Relaxed structures from a DFT study of an O vacancy near the interface of orthorhombic HfO2(100) on amorphous Al2O3

They can include metastable forms and reference structures, such as a clean host or a free molecule. Learned potentials proposed many of the starting structures, and made any amorphous part.

A periodic cell (Al54Hf50O180, charge -2), relaxed in r2SCAN:
284
Lattice="11.2608 0 0 0.0512 11.2991 0 0 0 24.4026" pbc="T T T"
O 8.522 6.128 0.01
O 6.182 1.549 0.13
O 7.079 3.93 0.105
O 3.601 8.149 0.123
O 4.505 10.694 0.07
O 1.404 3.402 0.159
O 4.648 4.418 0.24
O 7.454 8.692 0.162
O 8.889 2.128 0.422
O 10.052 10.033 0.377
O 11.038 6.439 0.486
O 1.829 10.965 0.518
Hf 6.413 11.001 0.935
Hf 1.902 1.667 1.137
Hf 8.846 4.351 1.09
Hf 4.146 6.351 1.06
Hf 11.053 8.291 1.242
Hf 1.049 5.076 1.422
Hf 9.822 0.634 1.541
Hf 5.56 3.047 1.493
Hf 3.243 9.702 1.462
Hf 7.593 7.084 1.641
O 3.766 1.764 1.824
O 10.602 3.961 2.018
O 8.151 10.922 1.961
O 1.537 8.584 2.062
O 5.888 6.11 2.218
O 9.399 7.892 2.414
O 0.428 1.139 2.486
O 2.786 5.622 2.523
O 5.047 10.227 2.458
O 7.364 3.487 2.611
O 6.073 1.236 2.714
O 3.847 7.965 2.726
O 1.626 3.379 2.76
O 10.542 10.217 2.835
O 0.36 6.408 3.038
O 7.035 8.674 3.096
O 2.639 10.884 3.148
O 9.364 1.728 3.223
O 4.853 3.895 3.218
Hf 4.336 0.657 3.689
Hf 11.086 2.886 3.746
Hf 2.074 7.385 3.748
Hf 8.742 9.645 3.684
Hf 6.674 5.2 3.85
Hf 9.627 6.315 3.943
Hf 7.526 1.891 4.082
Hf 3.071 4.071 4.087
Hf 5.308 8.627 4.074
Hf 0.796 10.854 4.082
O 3.133 2.002 4.624
O 9.853 4.258 4.593
O 0.94 8.817 4.641
O 7.693 11.094 4.646
O 5.421 6.6 4.712
O 0.134 1.29 5.116
O 2.396 5.819 5.111
O 9.113 8.107 5.081
O 4.662 10.375 5.109
O 6.899 3.553 5.231
O 5.753 1.316 5.347
O 1.257 3.553 5.37
O 8.074 5.777 5.425
O 3.511 8.098 5.371
O 10.32 10.33 5.41
O 11.041 6.538 5.803
O 6.549 8.832 5.841
O 8.78 2.009 5.857
O 4.27 4.272 5.869
O 2.053 11.051 5.853
Hf 10.943 8.559 6.33
Hf 1.928 1.8 6.364
Hf 8.705 4.057 6.406
Hf 4.2 6.347 6.369
Hf 6.471 10.877 6.353
Hf 9.936 0.597 6.699
Hf 5.472 2.88 6.721
Hf 0.94 5.152 6.676
Hf 7.726 7.402 6.681
Hf 3.236 9.659 6.709
O 3.751 1.688 7.285
O 10.533 3.959 7.288
O 6.036 6.219 7.259
O 1.502 8.534 7.287
O 8.267 10.76 7.304
O 0.457 1.111 7.724
O 2.716 5.651 7.7
O 9.489 7.921 7.748
O 7.245 3.398 7.795
O 5.035 10.168 7.785
O 6.124 1.142 8.001
O 1.608 3.364 8.015
O 8.409 5.642 7.99
O 3.883 7.919 7.977
O 10.605 10.154 8.004
O 9.37 1.744 8.496
O 4.887 3.956 8.498
O 0.376 6.251 8.46
O 7.152 8.461 8.47
O 2.686 10.741 8.511
Hf 4.365 0.579 8.998
Hf 11.066 2.849 9.007
Hf 6.591 5.14 8.992
Hf 2.107 7.36 8.966
Hf 8.82 9.672 9.032
Hf 3.071 4.009 9.323
Hf 9.834 6.367 9.323
Hf 0.815 10.769 9.268
Hf 7.562 1.848 9.398
Hf 5.356 8.551 9.369
O 5.332 6.504 9.822
O 3.175 1.958 9.905
O 0.922 8.757 9.908
O 10.009 4.326 9.982
O 7.681 11.11 9.952
O 2.416 5.725 10.225
O 0.177 1.192 10.29
O 6.934 3.573 10.383
O 9.25 8.09 10.398
O 8.01 5.854 10.53
O 4.715 10.309 10.49
O 3.494 8.041 10.636
O 10.26 10.385 10.598
O 5.703 1.331 10.665
O 1.289 3.465 10.683
O 6.709 8.847 11.02
O 8.824 2.022 11.169
O 4.312 4.236 11.216
O 11.05 6.582 11.19
O 2.084 10.878 11.186
Hf 1.88 1.559 11.477
Hf 8.593 4.15 11.629
Hf 4.078 6.267 11.594
Hf 11.008 8.711 11.616
Hf 6.491 10.823 11.661
Hf 0.797 5.031 11.871
Hf 7.838 7.388 11.934
Hf 9.98 0.612 12.122
Hf 5.349 2.753 12.144
Hf 3.384 9.525 12.08
O 5.881 6.763 12.338
O 10.405 4.08 12.643
O 3.418 1.955 12.704
O 2.354 5.903 12.709
O 8.393 10.63 12.654
O 1.484 8.501 12.766
O 0.415 1.617 12.901
O 7.094 3.404 12.959
O 8.32 5.689 13.084
O 9.64 8.055 13.096
O 11.047 10.307 13.085
O 6.115 0.942 13.157
O 5.192 9.803 13.177
O 3.807 7.693 13.396
O 7.357 8.22 13.812
O 9.41 1.923 13.898
Al 10.943 2.939 13.925
O 1.377 3.852 13.871
Al 5.61 7.741 13.877
O 2.849 10.415 13.871
Al 2.106 7.139 14.015
Al 8.652 9.474 14.03
Al 2.895 2.863 14.136
O 4.417 3.76 14.112
Al 1.183 9.882 14.157
Al 7.908 2.701 14.331
O 0.316 6.333 14.437
Al 7.673 5.693 14.725
Al 10.137 7.315 14.702
Al 6.375 0.328 14.778
O 5.922 6.041 14.789
Al 4.201 9.924 14.967
Al 4.469 5.124 15.18
O 7.757 10.509 15.216
O 2.763 5.794 15.324
O 1.584 8.394 15.266
O 8.101 4.101 15.403
Al 0.985 4.93 15.373
O 10.005 9.008 15.366
O 6.976 1.797 15.46
O 2.328 2.094 15.516
O 5.236 8.483 15.465
O 10.793 3.822 15.576
O 0.763 10.944 15.598
O 8.889 6.573 15.714
O 5.053 11.294 15.768
Al 1.638 0.902 16.488
O 3.225 9.926 16.493
Al 10.976 9.92 16.554
Al 9.365 3.934 16.658
O 4.424 4.846 16.936
Al 2.22 8.615 16.92
Al 8.174 10.252 16.911
Al 6.079 8.101 16.975
Al 7.303 1.969 17.152
O 1.174 5.219 17.195
O 9.049 2.287 17.293
O 7.816 8.585 17.288
O 6.616 6.418 17.409
O 9.77 10.834 17.407
Al 2.924 5.649 17.457
Al 4.337 10.976 17.461
Al 8.524 6.857 17.647
O 7.248 0.276 17.705
O 0.45 1.364 17.738
O 3.118 7.367 17.733
O 2.795 0.67 17.825
O 0.737 9.157 17.786
O 6.42 3.201 17.854
Al 5.91 4.828 17.908
O 5.326 9.392 17.891
O 8.985 5.057 17.966
O 10.297 7.154 18.221
Al 10.05 1.141 18.264
Al 0.225 5.855 18.561
O 5.042 0.283 19
Al 1.646 1.107 19.145
O 3.117 5.347 19.279
Al 0.051 8.335 19.28
Al 6.886 0.116 19.428
O 1.231 7.003 19.445
Al 5.004 9.216 19.587
O 1.695 2.865 19.701
O 5.838 4.92 19.674
O 7.957 6.807 19.677
O 10.185 2.155 19.766
O 10.838 4.751 19.759
Al 3.067 7.237 19.751
O 4.992 7.471 19.84
O 3.222 9.192 19.807
O 8.806 0.217 19.898
Al 9.025 5.144 19.93
O 0.539 11.16 19.939
O 9.787 8.905 20.102
Al 3.068 3.888 20.229
O 6.809 1.63 20.328
O 4.453 2.83 20.335
O 8.095 3.717 20.297
Al 6.297 6.446 20.341
O 6.451 9.975 20.319
Al 4.438 1.077 20.441
Al 0.119 3.226 20.405
O 2.752 0.57 20.492
Al 6.268 3.375 20.517
Al 8.59 2.005 20.609
Al 2.065 10.22 20.734
Al 10.237 10.573 20.653
O 0.827 8.926 20.95
Al 8.878 7.702 21.125
O 9.308 6.001 21.512
O 3.038 7.163 21.776
O 5.005 0.271 21.932
O 2.538 4.299 21.916
O 7.713 8.691 22.044
O 0.262 2.753 22.099
O 6.446 6.217 22.061
Al 6.341 10.221 22.086
O 6.254 3.467 22.315
O 8.744 2.045 22.359
O 0.48 6.341 22.403
Al 0.295 8.096 22.398
O 2.787 10.065 22.398
O 10.294 10.574 22.394
O 5.302 8.833 22.53
Al 2.135 5.898 22.638
O 9.841 7.993 22.847
Al 3.607 8.523 22.807
Al 1.828 2.985 22.909
Al 3.661 0.14 23.101
Al 10.005 6.001 23.249
Al 6.602 7.723 23.169
O 2.763 1.606 23.381
Al 10.17 2.467 23.393
Al 6.035 4.938 23.412
Al 8.796 9.536 23.439
O 7.43 10.857 23.358
Al 7.351 2.422 23.477
O 10.012 4.222 23.713
O 0.825 8.9 23.834
Al 0.271 10.651 23.814
O 11.13 1.119 24.227
O 5.813 6.605 24.275
O 2.403 5.834 24.362

A periodic cell (Al54Hf50O180, charge +1, net moment 1 μB), relaxed in r2SCAN:
284
Lattice="11.2608 0 0 0.0512 11.2991 0 0 0 24.4026" pbc="T T T"
O 6.159 1.613 0.069
O 3.621 8.158 0.119
O 7.497 8.645 0.118
O 4.508 10.745 0.101
O 1.365 3.401 0.163
O 4.681 4.473 0.233
O 8.628 6.045 0.274
O 10.064 10.008 0.39
O 9.012 2.146 0.531
O 11.12 6.448 0.517
O 1.835 10.947 0.545
Hf 6.414 11.1 0.935
Hf 1.921 1.659 1.123
Hf 8.853 4.151 1.082
Hf 4.144 6.378 1.051
Hf 11.077 8.298 1.247
Hf 1.089 5.071 1.42
Hf 9.866 0.573 1.549
Hf 5.562 3.075 1.454
Hf 7.535 7.208 1.5
Hf 3.273 9.71 1.465
O 3.788 1.816 1.818
O 8.155 10.87 1.97
O 10.561 4.14 2.131
O 1.571 8.556 2.072
O 6.015 6.067 2.21
O 9.414 7.745 2.446
O 0.438 1.127 2.486
O 2.834 5.621 2.527
O 5.12 10.219 2.476
O 7.372 3.55 2.573
O 6.105 1.27 2.668
O 3.912 7.961 2.701
O 1.615 3.382 2.759
O 10.556 10.157 2.847
O 0.439 6.383 3.123
O 7.097 8.502 3.121
O 2.683 10.887 3.15
O 9.387 1.745 3.214
O 4.879 3.896 3.238
Hf 4.367 0.675 3.7
Hf 8.771 9.62 3.716
Hf 11.11 2.877 3.767
Hf 2.155 7.415 3.776
Hf 6.493 5.114 3.929
Hf 7.565 1.852 4.085
Hf 3.055 4.074 4.112
Hf 9.904 6.336 4.098
Hf 5.32 8.668 4.091
Hf 0.829 10.844 4.097
O 3.165 2.012 4.623
O 9.936 4.308 4.642
O 7.711 11.077 4.624
O 5.387 6.612 4.669
O 0.957 8.806 4.651
O 0.157 1.292 5.112
O 2.409 5.827 5.129
O 9.198 8.083 5.087
O 4.678 10.397 5.117
O 6.923 3.524 5.196
O 5.79 1.31 5.335
O 8.053 5.824 5.288
O 1.298 3.547 5.376
O 3.547 8.122 5.352
O 10.334 10.339 5.408
O 8.812 2.03 5.833
O 4.348 4.304 5.822
O 11.06 6.537 5.812
O 6.598 8.838 5.802
O 2.063 11.047 5.844
Hf 1.943 1.788 6.388
Hf 8.711 4.083 6.397
Hf 4.204 6.367 6.4
Hf 10.971 8.617 6.389
Hf 6.485 10.881 6.383
Hf 9.95 0.616 6.72
Hf 5.476 2.866 6.743
Hf 0.975 5.122 6.731
Hf 7.748 7.405 6.699
Hf 3.255 9.675 6.738
O 6.063 6.222 7.214
O 3.768 1.696 7.279
O 10.536 3.955 7.28
O 1.536 8.535 7.282
O 8.289 10.769 7.294
O 0.475 1.115 7.723
O 2.75 5.639 7.704
O 9.514 7.926 7.745
O 7.256 3.403 7.758
O 5.058 10.168 7.784
O 8.43 5.653 7.934
O 6.132 1.145 8.002
O 1.613 3.379 8.021
O 3.901 7.921 7.965
O 10.626 10.159 8
O 0.397 6.256 8.444
O 7.166 8.465 8.444
O 9.381 1.743 8.484
O 4.898 3.958 8.478
O 2.702 10.752 8.501
Hf 4.383 0.58 9.033
Hf 11.071 2.852 9.029
Hf 6.61 5.141 8.986
Hf 2.127 7.365 8.99
Hf 8.831 9.681 9.056
Hf 9.854 6.369 9.337
Hf 0.834 10.777 9.293
Hf 7.58 1.846 9.413
Hf 3.096 4.001 9.356
Hf 5.379 8.55 9.388
O 5.346 6.499 9.796
O 3.176 1.953 9.906
O 0.934 8.76 9.901
O 7.685 11.115 9.949
O 10.013 4.334 9.966
O 2.427 5.727 10.223
O 0.184 1.201 10.287
O 6.96 3.586 10.347
O 9.265 8.096 10.391
O 8.025 5.867 10.503
O 4.723 10.311 10.483
O 3.513 8.04 10.625
O 10.268 10.392 10.597
O 5.713 1.339 10.677
O 1.298 3.47 10.694
O 6.736 8.858 10.995
O 8.834 2.025 11.157
O 4.326 4.232 11.199
O 11.061 6.582 11.174
O 2.085 10.884 11.174
Hf 1.87 1.563 11.499
Hf 8.589 4.155 11.629
Hf 4.085 6.267 11.598
Hf 11.016 8.717 11.626
Hf 6.491 10.828 11.681
Hf 0.799 5.034 11.89
Hf 7.851 7.395 11.936
Hf 9.967 0.614 12.148
Hf 3.381 9.521 12.086
Hf 5.331 2.751 12.18
O 5.887 6.791 12.315
O 10.399 4.082 12.632
O 3.412 1.956 12.714
O 2.371 5.895 12.711
O 8.392 10.633 12.662
O 1.494 8.502 12.755
O 0.401 1.62 12.911
O 7.091 3.403 12.945
O 8.311 5.694 13.067
O 9.65 8.062 13.098
O 11.055 10.312 13.084
O 6.114 0.944 13.178
O 5.196 9.796 13.15
O 3.807 7.696 13.388
O 7.364 8.224 13.813
O 9.387 1.936 13.901
Al 10.925 2.95 13.928
O 1.369 3.851 13.873
Al 5.609 7.76 13.866
O 2.852 10.42 13.868
Al 2.107 7.14 14.015
Al 2.894 2.878 14.144
O 4.419 3.777 14.087
Al 8.648 9.485 14.051
Al 1.184 9.893 14.167
Al 7.884 2.718 14.345
O 0.324 6.335 14.414
Al 7.667 5.73 14.713
Al 10.159 7.335 14.708
Al 6.372 0.353 14.809
O 5.914 6.065 14.768
Al 4.196 9.93 14.975
Al 4.469 5.141 15.164
O 7.76 10.538 15.234
O 2.76 5.797 15.327
O 1.571 8.398 15.26
O 8.056 4.134 15.401
Al 0.977 4.936 15.374
O 10.002 9.03 15.375
O 6.935 1.84 15.492
O 2.362 2.108 15.532
O 5.241 8.501 15.454
O 10.771 3.848 15.562
O 0.766 10.957 15.607
O 8.908 6.578 15.708
O 5.046 11.298 15.779
Al 1.671 0.905 16.484
O 3.213 9.925 16.491
Al 9.341 3.99 16.631
Al 10.974 9.94 16.567
O 4.438 4.848 16.917
Al 2.205 8.615 16.919
Al 8.177 10.278 16.931
Al 6.091 8.118 16.959
Al 7.283 1.993 17.184
O 9.034 2.332 17.244
O 1.163 5.215 17.196
O 7.83 8.604 17.294
Al 2.921 5.641 17.441
O 6.629 6.437 17.393
O 9.776 10.874 17.433
Al 4.33 10.965 17.463
Al 8.533 6.867 17.632
O 7.263 0.302 17.747
O 0.483 1.405 17.721
O 3.093 7.363 17.738
O 2.797 0.657 17.844
O 0.724 9.155 17.793
Al 5.92 4.849 17.883
O 5.322 9.386 17.883
O 6.411 3.193 17.984
O 8.943 5.064 17.972
Al 10.083 1.222 18.154
O 10.293 7.141 18.226
Al 0.218 5.837 18.573
O 5.026 0.233 19.02
Al 1.644 1.099 19.153
O 3.095 5.34 19.268
Al 0.045 8.322 19.284
Al 6.877 0.084 19.462
O 1.212 6.986 19.473
O 5.813 4.967 19.641
Al 4.968 9.239 19.574
O 10.125 2.092 19.739
O 1.648 2.851 19.716
O 7.951 6.796 19.712
Al 3.051 7.234 19.725
O 10.796 4.729 19.764
O 4.961 7.494 19.847
O 3.189 9.195 19.813
Al 8.989 5.126 19.941
O 0.524 11.155 19.96
O 8.699 0.149 20.068
O 9.789 8.87 20.129
O 4.413 2.825 20.241
Al 3.027 3.879 20.208
Al 6.223 3.373 20.349
O 8.072 3.684 20.297
Al 6.27 6.473 20.318
Al 4.43 1.083 20.43
O 6.745 1.614 20.356
Al 0.057 3.185 20.382
O 6.408 9.954 20.351
O 2.743 0.574 20.518
Al 8.539 1.955 20.618
Al 2.039 10.224 20.738
Al 10.206 10.556 20.655
O 0.821 8.916 20.978
Al 8.868 7.669 21.131
O 9.265 5.961 21.575
O 3.032 7.155 21.794
O 2.514 4.271 21.919
O 4.999 0.32 21.963
O 7.726 8.697 22.046
O 0.2 2.717 22.088
O 6.387 6.258 22.058
Al 6.318 10.265 22.095
O 6.111 3.538 22.193
O 8.654 2.05 22.398
O 0.478 6.305 22.431
Al 0.289 8.066 22.405
O 2.761 10.084 22.422
O 10.264 10.525 22.412
Al 2.145 5.875 22.631
O 5.272 8.884 22.553
Al 3.572 8.533 22.791
Al 1.769 2.966 22.892
O 9.838 7.94 22.909
Al 3.644 0.154 23.103
Al 6.551 7.767 23.096
Al 7.131 2.49 23.246
Al 10.046 5.968 23.279
O 2.728 1.609 23.414
Al 10.133 2.419 23.386
Al 6.003 4.973 23.353
Al 8.837 9.547 23.391
O 7.409 10.836 23.409
O 10.008 4.183 23.739
O 0.834 8.875 23.843
Al 0.293 10.622 23.8
O 11.128 1.073 24.206
O 5.891 6.665 24.319
O 7.095 3.927 24.375
O 2.449 5.828 24.364

A periodic cell (Al54Hf50O180, charge +2), relaxed in r2SCAN:
284
Lattice="11.2608 0 0 0.0512 11.2991 0 0 0 24.4026" pbc="T T T"
O 6.142 1.589 0.043
O 3.615 8.139 0.118
O 7.443 8.667 0.133
O 4.504 10.725 0.092
O 1.348 3.389 0.159
O 4.686 4.475 0.236
O 8.613 5.993 0.375
O 10.053 9.973 0.396
O 9.011 2.094 0.514
O 11.11 6.426 0.515
O 1.827 10.924 0.544
Hf 6.419 11.08 0.914
Hf 1.916 1.634 1.107
Hf 8.847 4.063 1.054
Hf 4.133 6.367 1.052
Hf 11.065 8.267 1.267
Hf 5.589 3.062 1.426
Hf 1.076 5.061 1.415
Hf 9.872 0.533 1.541
Hf 7.516 7.241 1.496
Hf 3.274 9.704 1.459
O 3.779 1.78 1.8
O 8.152 10.868 1.974
O 1.569 8.547 2.071
O 10.52 4.175 2.151
O 6.137 6.026 2.307
O 0.433 1.102 2.481
O 2.829 5.614 2.53
O 9.38 7.622 2.49
O 5.119 10.238 2.471
O 7.375 3.622 2.611
O 6.122 1.294 2.655
O 3.926 7.959 2.691
O 1.582 3.375 2.754
O 10.542 10.111 2.849
O 0.461 6.385 3.123
O 7.098 8.543 3.114
O 9.389 1.757 3.186
O 4.794 3.849 3.162
O 2.686 10.878 3.153
Hf 4.366 0.697 3.681
Hf 8.755 9.623 3.743
Hf 11.092 2.862 3.766
Hf 2.167 7.429 3.779
Hf 7.58 1.856 4.077
Hf 2.996 4.07 4.102
Hf 6.217 5.031 4.081
Hf 5.32 8.719 4.083
Hf 0.829 10.836 4.093
Hf 9.985 6.347 4.184
O 3.175 2.03 4.63
O 7.731 11.101 4.629
O 9.988 4.337 4.668
O 5.36 6.71 4.679
O 0.946 8.802 4.651
O 0.172 1.298 5.101
O 2.431 5.829 5.14
O 9.221 8.096 5.118
O 4.679 10.428 5.12
O 6.967 3.496 5.218
O 8.034 5.833 5.153
O 5.799 1.324 5.323
O 3.524 8.165 5.348
O 1.318 3.55 5.388
O 10.344 10.36 5.412
O 4.551 4.402 5.655
O 8.86 2.053 5.811
O 11.106 6.566 5.836
O 6.621 8.873 5.781
O 2.059 11.052 5.838
Hf 1.944 1.781 6.396
Hf 8.721 4.099 6.38
Hf 4.197 6.431 6.407
Hf 10.981 8.658 6.417
Hf 6.488 10.9 6.386
Hf 9.954 0.632 6.727
Hf 7.755 7.418 6.673
Hf 3.261 9.704 6.747
Hf 5.504 2.867 6.752
Hf 0.992 5.114 6.761
O 6.078 6.24 7.18
O 3.776 1.737 7.272
O 10.542 3.967 7.282
O 1.547 8.562 7.295
O 8.294 10.79 7.293
O 0.477 1.124 7.724
O 2.779 5.628 7.692
O 9.523 7.934 7.745
O 7.273 3.412 7.752
O 5.067 10.187 7.785
O 8.441 5.669 7.885
O 6.136 1.167 7.996
O 1.615 3.389 8.031
O 3.908 7.939 7.958
O 10.629 10.171 8.007
O 4.897 3.987 8.431
O 0.415 6.265 8.446
O 7.171 8.473 8.416
O 9.385 1.754 8.482
O 2.706 10.788 8.496
Hf 4.391 0.594 9.045
Hf 11.071 2.863 9.038
Hf 6.622 5.157 8.968
Hf 2.134 7.381 8.999
Hf 8.829 9.69 9.06
Hf 9.861 6.381 9.333
Hf 0.84 10.788 9.303
Hf 7.59 1.857 9.421
Hf 3.11 4.007 9.362
Hf 5.394 8.561 9.389
O 5.354 6.508 9.774
O 3.183 1.965 9.909
O 0.944 8.771 9.903
O 7.684 11.125 9.945
O 10.011 4.346 9.959
O 2.441 5.737 10.212
O 0.187 1.212 10.285
O 6.966 3.605 10.326
O 9.271 8.104 10.385
O 8.032 5.883 10.478
O 4.726 10.323 10.478
O 3.522 8.049 10.616
O 10.271 10.401 10.597
O 5.718 1.353 10.68
O 1.3 3.482 10.699
O 6.751 8.87 10.975
O 8.836 2.034 11.153
O 4.336 4.237 11.185
O 11.064 6.588 11.163
O 2.087 10.896 11.171
Hf 1.865 1.574 11.505
Hf 8.583 4.164 11.622
Hf 4.086 6.274 11.592
Hf 11.017 8.725 11.629
Hf 6.49 10.837 11.686
Hf 0.791 5.039 11.899
Hf 7.855 7.404 11.93
Hf 3.379 9.526 12.087
Hf 9.962 0.618 12.157
Hf 5.32 2.755 12.195
O 5.889 6.806 12.297
O 10.391 4.083 12.629
O 3.407 1.957 12.72
O 2.376 5.893 12.704
O 1.495 8.505 12.749
O 8.389 10.637 12.662
O 0.396 1.623 12.912
O 7.089 3.402 12.937
O 8.302 5.698 13.052
O 9.651 8.064 13.093
O 5.198 9.795 13.135
O 11.056 10.316 13.083
O 6.109 0.947 13.184
O 3.806 7.697 13.379
O 7.364 8.228 13.805
O 9.378 1.934 13.899
Al 10.916 2.952 13.929
O 1.363 3.852 13.872
Al 5.608 7.766 13.856
O 2.852 10.419 13.869
Al 2.107 7.138 14.011
Al 2.888 2.881 14.149
O 4.415 3.78 14.08
Al 8.644 9.488 14.054
Al 1.183 9.893 14.17
Al 7.873 2.716 14.344
O 0.322 6.331 14.397
Al 7.662 5.733 14.702
Al 10.162 7.338 14.703
Al 6.363 0.356 14.817
O 5.91 6.069 14.752
Al 4.189 9.925 14.981
Al 4.467 5.146 15.158
O 7.753 10.542 15.235
O 2.755 5.796 15.323
O 1.563 8.393 15.256
O 8.045 4.137 15.392
Al 0.971 4.937 15.371
O 5.24 8.501 15.446
O 9.998 9.032 15.371
O 6.92 1.847 15.498
O 2.362 2.111 15.538
O 10.761 3.851 15.558
O 0.764 10.955 15.609
O 8.908 6.575 15.698
O 5.037 11.293 15.784
Al 1.673 0.903 16.485
O 3.203 9.915 16.493
Al 9.329 3.993 16.622
Al 10.968 9.939 16.568
O 4.437 4.846 16.91
Al 2.192 8.605 16.919
Al 8.169 10.277 16.932
Al 6.088 8.112 16.952
Al 7.271 1.992 17.191
O 9.022 2.334 17.232
O 1.155 5.212 17.192
O 7.826 8.6 17.29
Al 2.915 5.632 17.438
O 6.628 6.433 17.383
O 9.768 10.874 17.432
Al 4.321 10.951 17.466
Al 8.528 6.861 17.618
O 0.483 1.401 17.718
O 3.08 7.355 17.739
O 7.255 0.299 17.753
O 2.793 0.648 17.849
O 0.71 9.144 17.794
Al 5.916 4.849 17.881
O 5.313 9.371 17.88
O 6.399 3.184 18.013
O 8.923 5.059 17.968
Al 10.08 1.226 18.129
O 10.28 7.128 18.228
Al 0.209 5.826 18.572
O 5.014 0.198 19.031
Al 1.635 1.085 19.155
O 3.083 5.329 19.265
Al 11.292 8.307 19.286
Al 6.869 0.06 19.467
O 1.198 6.974 19.478
O 5.797 4.965 19.638
Al 4.953 9.232 19.571
O 10.11 2.07 19.726
O 1.634 2.838 19.716
O 7.931 6.778 19.73
Al 3.038 7.225 19.72
O 10.778 4.716 19.761
O 3.174 9.184 19.817
Al 8.97 5.111 19.938
O 4.944 7.486 19.853
O 0.513 11.137 19.963
O 8.679 0.123 20.09
O 9.776 8.845 20.143
O 4.399 2.809 20.22
Al 3.015 3.866 20.2
Al 6.209 3.355 20.305
O 8.06 3.664 20.287
Al 6.247 6.463 20.33
Al 4.417 1.069 20.426
O 6.729 1.595 20.355
Al 0.04 3.168 20.369
O 6.403 9.925 20.353
O 2.729 0.562 20.527
Al 8.525 1.934 20.604
Al 2.022 10.211 20.739
Al 10.193 10.537 20.655
O 0.807 8.899 20.99
Al 8.848 7.643 21.136
O 9.243 5.935 21.59
O 3.018 7.141 21.798
O 2.507 4.253 21.921
O 4.991 0.308 21.96
O 0.188 2.692 22.077
O 6.34 6.251 22.08
O 7.712 8.666 22.066
Al 6.306 10.25 22.089
O 6.085 3.529 22.167
O 8.638 2.028 22.384
O 0.468 6.279 22.437
Al 0.273 8.042 22.412
O 2.735 10.073 22.43
O 10.254 10.491 22.418
Al 2.14 5.857 22.629
O 5.251 8.877 22.555
Al 3.55 8.523 22.789
Al 1.755 2.949 22.884
O 9.821 7.906 22.935
Al 3.635 0.141 23.095
Al 6.515 7.758 23.107
Al 7.091 2.454 23.191
Al 5.991 4.948 23.343
Al 10.047 5.94 23.278
O 2.716 1.595 23.416
Al 10.125 2.38 23.358
Al 8.832 9.532 23.38
O 7.409 10.828 23.394
O 9.995 4.152 23.728
Al 0.293 10.587 23.796
O 0.821 8.838 23.861
O 11.123 1.04 24.194
O 7.086 3.881 24.349
O 2.451 5.818 24.371
O 5.905 6.657 24.37
